Relaxed structures from a DFT study of NH2 adsorbed on fluorinated bixbyite Y2O3(111), with 9.3 F per nm²

They can include metastable forms and reference structures, such as a clean host or a free molecule. Learned potentials proposed many of the starting structures, and made any amorphous part.

A slab (F18H2NO63Y48, net moment 1 μB), relaxed in r2SCAN+rVV10 with the first 40 atoms held:
132
Lattice="14.9658 0 0 -7.4829 12.9608 0 0 0 25" pbc="T T F"
O -0.028 6.558 5
O -1.793 9.699 5
O 1.81 9.658 5.001
O 3.585 6.307 5.317
O -3.818 6.697 5.316
O 0.222 12.912 5.317
O 9.199 3.11 5.449
O 7.665 6.412 5.45
O 10.955 0.029 5.457
O 5.573 3.434 5.451
O 2.027 3.454 5.459
O 9.457 9.473 5.458
Y 7.277 2.026 5.811
Y 9.565 5.29 5.811
Y 5.596 5.64 5.811
Y -0.003 8.639 5.75
Y -1.866 5.791 5.893
Y 3.393 8.45 5.894
Y -1.538 11.675 5.894
Y 11.103 2.109 6.04
Y 3.754 2.286 6.041
Y 1.62 5.535 6.039
Y 7.582 8.562 6.041
Y -3.504 8.785 6.039
Y 1.873 11.597 6.039
Y 0.318 2.337 6.259
Y -5.621 11.512 6.259
Y 5.294 12.068 6.259
O 1.976 0.774 6.368
O 13.301 1.325 6.368
O 7.161 10.857 6.368
O 5.379 0.816 6.641
O 11.563 4.25 6.64
O 5.496 7.889 6.642
O -0.355 4.382 6.806
O 3.86 10.463 6.805
O -3.515 11.072 6.805
O -1.696 7.598 7.076
O 1.743 7.694 7.076
O -0.058 10.624 7.076
O 7.549 2.286 7.984
O 5.686 5.309 7.972
O 9.229 5.401 7.984
O 11.055 1.892 8.204
O 3.578 2.445 8.211
O 7.796 8.62 8.216
O 1.982 5.154 8.343
O 2.048 12.114 8.342
O 0.319 2.216 8.425
O -4.04 8.642 8.353
O -5.744 11.554 8.421
O 5.406 12.133 8.424
Y 2.065 0.863 8.843
Y 11.039 4.178 8.83
Y 5.822 7.449 8.823
Y 5.587 1.319 8.9
Y 13.177 1.357 8.858
Y 7.202 10.743 8.867
Y 0.006 4.378 9.002
Y -3.717 10.752 9.003
Y 3.691 10.785 8.994
Y 9.124 1.186 9.115
Y 3.941 4.467 9.119
Y 9.362 7.3 9.147
Y 7.487 4.312 9.155
Y 1.855 7.304 9.193
Y -2.105 7.697 9.194
Y 0.234 10.918 9.191
O -3.505 12.89 9.609
F -0.003 0.007 9.703
O -1.97 3.471 9.685
O -0.191 6.562 9.678
O 1.919 9.537 9.707
O 5.457 9.509 9.669
O -1.733 9.843 9.692
O 7.253 0.039 9.75
O 11.284 6.217 9.847
O 3.912 6.672 9.816
O 5.682 3.287 9.901
O 9.345 3.312 9.962
O 7.425 6.41 9.969
O 12.912 1.002 11.144
O 1.934 1.216 11.121
O 7.58 10.698 11.196
O 0.188 4.285 11.283
O -3.931 10.687 11.331
O 3.766 11.016 11.297
O 9.445 0.939 11.366
O 3.56 4.275 11.359
O 9.386 7.714 11.411
O 1.822 7.465 11.51
O -1.943 7.644 11.495
O 0.1 10.84 11.507
O 5.569 1.142 11.584
F 5.645 7.557 11.599
O 7.474 4.272 11.711
F 11.202 4.258 11.712
Y 3.73 0.014 11.807
Y 5.62 9.82 11.826
Y 0.008 0.131 11.915
Y -1.713 3.15 11.902
Y -0.07 6.469 11.929
Y -1.851 9.784 11.939
Y 7.409 0.019 11.975
Y 5.51 3.248 12.044
Y 3.644 6.408 12.009
Y -3.732 6.556 12.031
Y 1.91 9.697 11.952
Y 9.292 3.127 12.101
Y 7.553 6.427 12.097
Y 11.231 0.009 12.258
Y 1.76 3.144 12.31
Y 9.309 9.763 12.31
O -0.081 2.053 12.905
F -1.83 5.318 12.944
F 3.815 8.727 12.919
F -0.009 8.655 13.037
F -1.996 11.825 12.998
F 5.752 11.873 13.029
F -5.684 12.09 12.999
F 5.48 5.467 13.086
F 9.429 5.514 13.118
F 7.354 8.653 13.109
F 7.663 1.977 13.202
F 3.622 2.132 13.191
F 11.265 2.129 13.151
F 1.855 5.342 13.218
F -3.73 8.633 13.213
F 2.031 11.802 13.241
N -5.671 9.949 14.8
H 8.493 9.903 15.43
H -4.837 10.086 15.374

A slab (F18H2NO63Y48, net moment 1 μB), relaxed in r2SCAN+rVV10 with the first 40 atoms held:
132
Lattice="14.9658 0 0 -7.4829 12.9608 0 0 0 25" pbc="T T F"
O -0.028 6.558 5
O -1.793 9.699 5
O 1.81 9.658 5.001
O 3.585 6.307 5.317
O -3.818 6.697 5.316
O 0.222 12.912 5.317
O 9.199 3.11 5.449
O 7.665 6.412 5.45
O 10.955 0.029 5.457
O 5.573 3.434 5.451
O 2.027 3.454 5.459
O 9.457 9.473 5.458
Y 7.277 2.026 5.811
Y 9.565 5.29 5.811
Y 5.596 5.64 5.811
Y -0.003 8.639 5.75
Y -1.866 5.791 5.893
Y 3.393 8.45 5.894
Y -1.538 11.675 5.894
Y 11.103 2.109 6.04
Y 3.754 2.286 6.041
Y 1.62 5.535 6.039
Y 7.582 8.562 6.041
Y -3.504 8.785 6.039
Y 1.873 11.597 6.039
Y 0.318 2.337 6.259
Y -5.621 11.512 6.259
Y 5.294 12.068 6.259
O 1.976 0.774 6.368
O 13.301 1.325 6.368
O 7.161 10.857 6.368
O 5.379 0.816 6.641
O 11.563 4.25 6.64
O 5.496 7.889 6.642
O -0.355 4.382 6.806
O 3.86 10.463 6.805
O -3.515 11.072 6.805
O -1.696 7.598 7.076
O 1.743 7.694 7.076
O -0.058 10.624 7.076
O 7.549 2.286 7.984
O 5.686 5.309 7.972
O 9.229 5.401 7.984
O 11.054 1.891 8.204
O 3.579 2.445 8.211
O 7.796 8.62 8.216
O 1.982 5.154 8.343
O 2.048 12.114 8.342
O 0.32 2.217 8.425
O -4.04 8.642 8.353
O -5.744 11.554 8.421
O 5.406 12.133 8.424
Y 2.066 0.863 8.842
Y 11.039 4.177 8.83
Y 5.822 7.449 8.823
Y 5.587 1.319 8.901
Y 13.177 1.357 8.857
Y 7.202 10.743 8.867
Y 0.006 4.378 9.001
Y -3.718 10.752 9.004
Y 3.692 10.785 8.994
Y 9.123 1.186 9.115
Y 3.941 4.467 9.119
Y 9.362 7.3 9.147
Y 7.487 4.312 9.155
Y 1.855 7.304 9.193
Y -2.105 7.697 9.194
Y 0.234 10.918 9.191
O -3.505 12.89 9.61
F -0.004 0.007 9.701
O -1.97 3.471 9.685
O -0.191 6.562 9.677
O 1.919 9.537 9.707
O 5.458 9.509 9.67
O -1.733 9.844 9.693
O 7.252 0.038 9.75
O 11.285 6.217 9.846
O 3.912 6.672 9.816
O 5.682 3.288 9.901
O 9.345 3.312 9.961
O 7.425 6.41 9.969
O 12.912 1.002 11.143
O 1.934 1.217 11.12
O 7.58 10.7 11.196
O 0.187 4.285 11.283
O -3.932 10.685 11.334
O 3.767 11.016 11.297
O 9.444 0.939 11.366
O 3.56 4.275 11.358
O 9.387 7.715 11.409
O 1.822 7.465 11.51
O -1.942 7.644 11.494
O 0.1 10.839 11.507
O 5.567 1.142 11.582
F 5.646 7.556 11.6
O 7.475 4.272 11.711
F 11.202 4.258 11.711
Y 3.729 0.014 11.808
Y 5.621 9.82 11.827
Y 0.007 0.132 11.912
Y -1.714 3.15 11.901
Y -0.07 6.469 11.928
Y -1.851 9.783 11.94
Y 7.408 0.018 11.975
Y 5.511 3.248 12.044
Y 3.644 6.408 12.009
Y -3.732 6.555 12.029
Y 1.91 9.697 11.953
Y 9.291 3.126 12.1
Y 7.553 6.427 12.097
Y 11.231 0.009 12.258
Y 1.76 3.144 12.31
Y 9.307 9.762 12.311
O -0.081 2.053 12.905
F -1.83 5.318 12.944
F 3.815 8.727 12.918
F -0.009 8.655 13.037
F -1.993 11.826 12.995
F 5.754 11.874 13.029
F -5.69 12.092 13.001
F 5.479 5.466 13.086
F 9.43 5.516 13.119
F 7.358 8.653 13.104
F 7.662 1.977 13.201
F 3.621 2.131 13.191
F 11.265 2.129 13.151
F 1.854 5.342 13.218
F -3.732 8.623 13.218
F 2.032 11.802 13.241
N -5.638 9.969 14.802
H -4.927 9.533 15.391
H 8.732 10.539 15.405

A slab (F18H2NO63Y48, net moment 1 μB), relaxed in r2SCAN+rVV10 with the first 40 atoms held:
132
Lattice="14.9658 0 0 -7.4829 12.9608 0 0 0 25" pbc="T T F"
O -0.028 6.558 5
O -1.793 9.699 5
O 1.81 9.658 5.001
O 3.585 6.307 5.317
O -3.818 6.697 5.316
O 0.222 12.912 5.317
O 9.199 3.11 5.449
O 7.665 6.412 5.45
O 10.955 0.029 5.457
O 5.573 3.434 5.451
O 2.027 3.454 5.459
O 9.457 9.473 5.458
Y 7.277 2.026 5.811
Y 9.565 5.29 5.811
Y 5.596 5.64 5.811
Y -0.003 8.639 5.75
Y -1.866 5.791 5.893
Y 3.393 8.45 5.894
Y -1.538 11.675 5.894
Y 11.103 2.109 6.04
Y 3.754 2.286 6.041
Y 1.62 5.535 6.039
Y 7.582 8.562 6.041
Y -3.504 8.785 6.039
Y 1.873 11.597 6.039
Y 0.318 2.337 6.259
Y -5.621 11.512 6.259
Y 5.294 12.068 6.259
O 1.976 0.774 6.368
O 13.301 1.325 6.368
O 7.161 10.857 6.368
O 5.379 0.816 6.641
O 11.563 4.25 6.64
O 5.496 7.889 6.642
O -0.355 4.382 6.806
O 3.86 10.463 6.805
O -3.515 11.072 6.805
O -1.696 7.598 7.076
O 1.743 7.694 7.076
O -0.058 10.624 7.076
O 7.549 2.286 7.984
O 5.686 5.309 7.972
O 9.229 5.4 7.984
O 11.055 1.891 8.204
O 3.579 2.445 8.211
O 7.796 8.62 8.216
O 1.982 5.154 8.343
O 2.048 12.113 8.342
O 0.32 2.216 8.425
O -4.04 8.643 8.353
O -5.744 11.554 8.421
O 5.406 12.133 8.424
Y 2.065 0.863 8.842
Y 11.039 4.177 8.83
Y 5.822 7.45 8.823
Y 5.587 1.32 8.901
Y 13.177 1.357 8.858
Y 7.202 10.743 8.868
Y 0.006 4.378 9.001
Y -3.718 10.752 9.004
Y 3.692 10.784 8.995
Y 9.124 1.185 9.115
Y 3.941 4.467 9.119
Y 9.362 7.3 9.146
Y 7.487 4.312 9.154
Y 1.855 7.304 9.193
Y -2.104 7.697 9.194
Y 0.234 10.918 9.191
O -3.505 12.89 9.609
F -0.004 0.007 9.701
O 7.252 0.038 9.75
O -1.97 3.472 9.685
O -0.191 6.562 9.678
O 1.919 9.537 9.707
O 5.458 9.509 9.671
O -1.734 9.844 9.693
O 11.285 6.216 9.845
O 3.912 6.672 9.816
O 5.683 3.288 9.901
O 9.345 3.312 9.961
O 7.425 6.41 9.968
O 12.912 1.003 11.143
O 1.934 1.218 11.119
O 7.581 10.7 11.198
O 0.187 4.285 11.283
O -3.932 10.686 11.334
O 3.767 11.016 11.297
O 9.444 0.939 11.366
O 3.56 4.275 11.359
O 9.388 7.715 11.407
O 1.822 7.464 11.51
O -1.943 7.644 11.495
O 0.1 10.839 11.507
O 5.568 1.143 11.582
F 5.646 7.557 11.601
O 7.476 4.272 11.712
F 11.201 4.258 11.713
Y 3.729 0.015 11.807
Y 5.621 9.821 11.829
Y 0.007 0.131 11.913
Y -1.713 3.15 11.901
Y -0.07 6.469 11.929
Y -1.851 9.784 11.941
Y 7.408 0.018 11.975
Y 5.511 3.249 12.044
Y 3.645 6.409 12.01
Y -3.732 6.554 12.028
Y 1.91 9.697 11.953
Y 9.291 3.124 12.1
Y 7.554 6.428 12.096
Y 11.232 0.009 12.258
Y 1.76 3.144 12.309
Y 9.307 9.762 12.311
O -0.08 2.053 12.905
F -1.83 5.317 12.943
F 3.815 8.726 12.918
F -0.009 8.655 13.037
F -1.994 11.828 12.994
F 5.752 11.876 13.026
F -5.687 12.095 13.003
F 5.48 5.466 13.085
F 9.43 5.521 13.123
F 7.364 8.647 13.105
F 7.662 1.977 13.202
F 3.62 2.13 13.192
F 11.264 2.128 13.151
F 1.854 5.342 13.218
F -3.735 8.62 13.217
F 2.031 11.802 13.24
N -5.593 9.948 14.804
H -5.677 10.813 15.34
H 9.623 9.203 15.455
